| compound | system | functional | remark | principal ¹⁷O hyperfine value (smallest in size) [MHz] | principal ¹⁷O hyperfine value (middle in size) [MHz] | principal ¹⁷O hyperfine value (largest in size) [MHz] | core-polarization part of the isotropic ¹⁷O hyperfine coupling [MHz] |
|---|---|---|---|---|---|---|---|
| monoclinic HfO2 | Nb(Hf)–Sc(Hf) pair, charge +1, spin 1/2, about C1 symmetry, nucleus: O with 2 Hf at 2.15 to 2.23 Å and 1 Sc at 2.19 Å, with the most spin | HSE06 | - | 76.1 | 76.8 | -287 | 103 |
| α-Al2O3 | Ir(i) defect, charge -2, spin 1/2, about C1 symmetry, nucleus: O with 4 Al at 1.88 to 2.02 Å, 2.51 Å from the atom with the most spin | HSE06 | a lower, rearranged state exists | -112 | -112 | -153 | 9.60 |